Simulation summary

DD-PBE0 on HSE06 geometries gives the complex formed by a Cl-on-C substitution and F at an interstitial site in 4H-carborundum (4H polytype, charge +1, spin 1/2, on the hexagonal site of C, about C1 symmetry, nucleus: Cl with 4 Si at 2.06 to 2.55 Å and 1 F at 2.18 Å, part of the defect, 2.55 Å from the atom with the most spin) (remark: the isotropic part lacks core polarization) an isotropic part of the ³⁵Cl hyperfine interaction of 72.6 MHz and an anisotropic HFCC b for ³⁵Cl (A∥ = a_iso + 2b) of 2.52 MHz.

PBEsol on HSE06 geometries predicts that the complex formed by a Cl-on-O substitution and a Ge-on-Al substitution in alpha-aluminum(III) oxide (charge -1, spin 1/2, about C1 symmetry, nucleus: Cl with 3 Al at 2.12 to 2.22 Å and 1 Ge at 2.65 Å, part of the defect, 2.65 Å from the atom with the most spin) (remark: the isotropic part lacks core polarization; in a test radical the isotropic part was over 25% off the all-electron value) has an isotropic part of the ³⁵Cl hyperfine interaction of 28.5 MHz and an anisotropic HFCC b for ³⁵Cl (A∥ = a_iso + 2b) of 4.49 MHz.

PBEsol on HSE06 geometries predicts that the complex formed by a Cl-on-O substitution and a Sc-on-Zr substitution in monoclinic zirconium(IV) oxide (charge -1, spin 1/2, on the O site with 3 Zr at a mean 2.09 Å, about C1 symmetry, nucleus: Cl with 1 Sc at 2.40 Å, 2 Zr at 2.44 to 2.56 Å and 3 O at 2.69 to 2.74 Å, part of the defect, 2.44 Å from the atom with the most spin) (remark: the isotropic part lacks core polarization; in a test radical the isotropic part was over 25% off the all-electron value) has an isotropic part of the ³⁵Cl hyperfine interaction of -1.69 MHz and an anisotropic HFCC b for ³⁵Cl (A∥ = a_iso + 2b) of 0.42 MHz.